Simulation summary

When an ultrathin sheet of monoclinic Pt4SSe4Te3 in Pm, #6 (2 layers thick) is calculated with r2SCAN+D3(BJ) (remark: doubtful), the work function is 4.48 eV.

We ran hybrid DFT (HSE06) on the (100) surface of tetragonal RhPdAs in P4/nmm, #129 (5.8 Å thick layer) and found that its work function is 4.70 eV.

We ran vdW-DF-cx on an ultrathin sheet of SnSb3Te6 and found that its work function is 4.79 eV.

We ran hybrid DFT (HSE06) on the (110) surface of HfPd4Zn5 in P4/mmm (8.7 Å film) and found that its work function is 4.45 eV.

When the (110) surface of Sr3MgIn2 in P4/mmm (11.5 Å film) is calculated with r2SCAN+SOC, the work function is 2.82 eV.

We ran hybrid DFT (HSE06) on the (110) surface of tetragonal InAl5 in P4/mmm, #123 (4.2 Å thick layer) and found that its work function is 4.33 eV.

When the (100) surface of BaMnFeP2 in I-4m2 (3.8 Å film) is calculated with r2SCAN+rVV10, the work function is 3.81 eV.

When the (101) surface of tetragonal VMo in P4/nmm, #129 (10.9 Å thick layer) is calculated with DFT (PBEsol), the work function is 4.22 eV.

We ran DFT (PBEsol) on the (110) surface of tetragonal Nb5Cr4Fe in P4/mmm, #123 (6.5 Å thick layer) and found that its work function is 4.60 eV.

When the (110) surface of tetragonal TiPt in P4/mmm, #123 (5.9 Å thick layer) is calculated with r2SCAN+SOC, the work function is 4.37 eV.

We ran r2SCAN+SOC on the (010) surface of monoclinic HfW3C4 in C2/m, #12 (7.8 Å thick layer) and found that its work function is 4.17 eV.

We ran HISS on the (010) surface of orthorhombic Nb2W2Mo in Fmm2, #42 (4.5 Å thick layer) and found that its work function is 4.61 eV.

When the (100) surface of tetragonal TaNb8 in I4/mmm, #139 (4.9 Å thick layer) is calculated with hybrid DFT (HSE06), the work function is 3.55 eV.

When the (001) surface of cubic PtSbSe in P2_13, #198 (12.7 Å thick layer) is calculated with DFT (r2SCAN), the work function is 4.83 eV.

When the (0001) surface of Fe2Ni7 in P-31m (18.1 Å film) is calculated with r2SCAN+rVV10, the work function is 4.92 eV.

When the (110) surface of tetragonal Ta3Mo2 in I4/mmm, #139 (9.1 Å thick layer) is calculated with DFT (PBEsol), the work function is 4.72 eV.

We ran EV93 on the (010) surface of MgTi4N5 in Immm (8.4 Å film) and found that its work function is 2.21 eV.

When the (10-10) surface of hexagonal LaCuGa in P-62m, #189 (18.2 Å thick layer) is calculated with r2SCAN+SOC, the work function is 2.73 eV.

When the (100) surface of tetragonal Fe4Pt4Ni in I4/mmm, #139 (16.1 Å thick layer) is calculated with DFT (r2SCAN), the work function is 4.67 eV.

We ran hybrid DFT (HSE06) on the (11-20) surface of MgTi5 in P-6m2 (7.3 Å film) and found that its work function is 3.44 eV.

We ran WC on a sheet of Hf3Ti2Se10 and found that its work function is 5.33 eV.

We ran DFT (PBEsol) on the (11-20) surface of CoCu2 in P-6m2 (3.7 Å film) and found that its work function is 4.60 eV.

When the (11-20) surface of rhombohedral Zr2TaMoC4 in R3m, #160 (8.0 Å thick layer) is calculated with hybrid DFT (HSE06), the work function is 3.52 eV.

We ran DFT (r2SCAN) on the (110) surface of monoclinic La3Au2As4 in C2/m, #12 (7.9 Å thick layer) and found that its work function is 3.90 eV.